{"compound": "B segregated to the coincidence interface between Ir(111) and TiN(001)", "system": "most stable interstitial site, 1.02 nm² per solute atom, 16:11 coincidence of surface unit cells, 4.3° in-plane rotation, strain in TiN of 3.6% and 0.3%", "method": "r²SCAN", "remark": "not checked against measurements; an idealized interface, with no sites tried inside the TiN", "segregation energy from an interstitial site in bulk Ir (negative if bound) [eV]": -2.46}